Simulation summary

Crystal  System  Method  Remark  Result
α-cristobalite SiO2(101) surface with 4.9 single silanol groups/nm²  reaction O-SiH(NMe2)2* + NH2 → O-SiH(NMe2)(NMeCH2)* + NH3 (hydrogen abstraction by a radical; following O-H* + SiH(NMe2)3 → O-SiH(NMe2)2* + HNMe2; the grafted Si is bonded to one O of the surface), computational cell spanning 1.63 nm^2  transition-state theory on HSE06-D3(BJ)//r2SCAN+rVV10 with a ωB97M-V cluster correction  not checked against measurements; depends by tenths of an eV on whether the radical is hydrogen-bonded; depends on whether the radical takes a hydrogen bond  common logarithm of the rate coefficient in s⁻¹ for reaction from the adsorbed state at T = 300 °C 9.4
clean Si(001)-2×1 with rebonded SB steps  reaction AsH2C(CH3)3(g) → AsHC(CH3)3* + H* (dissociative adsorption) at the two atoms of the upper terrace's last dimer (bare Si and bare Si), 4.73 nm² cell  transition-state theory on HSE06-D3(BJ)//r2SCAN+rVV10  r2SCAN+rVV10 missed its lab check on barriers; a bare dimer is flat rather than buckled in some state; other bonds change too; the steps were kept buckled, though a level form with spins is lower in some methods  log10 of the rate coefficient in s⁻¹ for crossing the barrier out of the adsorbed state at 400 °C 6.1; log10 of the rate coefficient in s⁻¹ for crossing the barrier out of the adsorbed state at 600 °C 7.6; log10 of the rate coefficient in s⁻¹ for crossing the barrier out of the adsorbed state at 800 °C 8.6; log10 of the rate coefficient in s⁻¹ for crossing the barrier out of the adsorbed state at 1000 °C 9.3
Ge(001) 2×1 surface without co-adsorbates  reaction Cl* + H* → HCl(g) (recombinative desorption) at the two atoms of one dimer (Ge-Cl and Ge-H), 2.56 nm² simulation cell  transition-state theory on r2SCAN+rVV10  this method missed its lab check on barriers; the products lie above the transition state  log10 of k in 1/s for the activated step at a temperature of 300 °C -0.9; log10 of k in 1/s for the activated step at a temperature of 400 °C 1.2; log10 of k in 1/s for the activated step at a temperature of 500 °C 2.8
otherwise H-terminated Si(001)-(2×1) with rebonded SB steps  reaction PH3(g) → PH2* + H* (dissociative adsorption) at two neighbouring rebonded atoms at a step's foot (bare Ge and bare Ge), 4.73 nm² simulation cell  transition-state theory on r2SCAN+rVV10  this method missed its lab check on barriers  log10 of the rate coefficient in s⁻¹ for crossing the barrier out of the adsorbed state at 400 °C 11.2; log10 of the rate coefficient in s⁻¹ for crossing the barrier out of the adsorbed state at 600 °C 11.4; log10 of the rate coefficient in s⁻¹ for crossing the barrier out of the adsorbed state at 800 °C 11.6; log10 of the rate coefficient in s⁻¹ for crossing the barrier out of the adsorbed state at 1000 °C 11.7
clean Si(001)-(2×1)  reaction PH3(g) → PH2* + H* (dissociative adsorption; PH2 goes to the Si atom and H to the Sn atom) at the two atoms of one dimer (bare Si and bare Sn), 2.36 nm² simulation cell  transition-state theory on rev-vdW-DF2//r2SCAN+rVV10  r2SCAN+rVV10 missed its lab check on barriers  log10 of the rate coefficient in s⁻¹ for crossing the barrier out of the adsorbed state at 800 °C 7.7; log10 of the rate coefficient in s⁻¹ for crossing the barrier out of the adsorbed state at 1000 °C 8.5
β-Si3N4(0001) with 6.0 Si-H and 6.0 NH per nm²  etch step (*N)2(*NH)SiH + HF(g) + H2O(g) → (*N)2(*NH)SiF + H2(g) + H2O(g) (HF replacing H, with H2O as the proton's relay), in-plane supercell area: 1.50 nm2  transition-state theory on rev-vdW-DF2//r2SCAN+rVV10  r2SCAN+rVV10 missed its lab check on barriers  log10 of the unimolecular rate constant in s⁻¹ at 25 °C, adsorbed state to transition state -13.5; log10 of the unimolecular rate constant in s⁻¹ at 250 °C, adsorbed state to transition state -2.8; log10 of the unimolecular rate constant in s⁻¹ at 600 °C, adsorbed state to transition state 2.9
OH-terminated α-Al2O3(0001) with a bridging-OH coverage of 15.3 per nm²  reaction O-H* + TaCl5 → O-TaCl4* + HCl (first ligand exchange), 1.37 nm² simulation cell  transition-state theory on ωB97M-V//r2SCAN+rVV10  r2SCAN+rVV10 missed its lab check on barriers; a lower path may exist  log10 of the rate constant in s⁻¹ from an intermediate at 100 °C 2.0; log10 of the rate constant in s⁻¹ from an intermediate at 200 °C 4.4; log10 of the rate constant in s⁻¹ from an intermediate at 300 °C 6.0; log10 of the rate constant in s⁻¹ from an intermediate at 400 °C 7.1
aminated monoclinic HfO2(001) surface carrying 3.8 μ-NH2 and 3.8 μ-OH groups per nm²  etch step *Hf + *NH2 + HCl(g) + H2O(g) → *Hf-Cl + H2O(g) + NH3(g) (HCl turning NH2 into NH3, with H2O as the proton's relay), in-plane supercell area: 1.06 nm2  transition-state theory on ωB97M-V//r2SCAN+rVV10  not checked against measurements; a barrierless path may exist; a lower path may exist; the barrier may be largely the molecule's release from another site; the products lie above the transition state; the surface is metastable, as it has a lower form  log10 of the unimolecular rate constant in s⁻¹ at 25 °C, adsorbed state to transition state 3.5; log10 of the unimolecular rate constant in s⁻¹ at 250 °C, adsorbed state to transition state 7.3; log10 of the unimolecular rate constant in s⁻¹ at 600 °C, adsorbed state to transition state 9.3
Cu(100) at a terrace loading of 1.0 F/nm²  etch step *Cu + *F → CuF(g) (the Cu is an adatom, and takes F from the terrace), in-plane supercell area: 1.01 nm2  transition-state theory on RPBE//r2SCAN+rVV10  not checked against measurements; a higher saddle may lie on the way; the products lie above the transition state  log10 of the rate constant of the barrier-crossing step at 25 °C, with k in s⁻¹ 9.2; log10 of the rate constant of the barrier-crossing step at 250 °C, with k in s⁻¹ 10.7; log10 of the rate constant of the barrier-crossing step at 600 °C, with k in s⁻¹ 11.5
AlN(10-10) with OH on every surface Al and H on every surface N, one per atom  reaction O-H* + HfCl4 → O-HfCl3* + HCl (first ligand exchange), 0.93 nm² simulation cell  transition-state theory on r2SCAN+rVV10  this method missed its lab check on barriers; a lower path may exist  log10 of the rate coefficient in s⁻¹ for crossing the barrier out of the adsorbed state at 100 °C -3.8; log10 of the rate coefficient in s⁻¹ for crossing the barrier out of the adsorbed state at 200 °C -0.3; log10 of the rate coefficient in s⁻¹ for crossing the barrier out of the adsorbed state at 300 °C 1.9; log10 of the rate coefficient in s⁻¹ for crossing the barrier out of the adsorbed state at 400 °C 3.5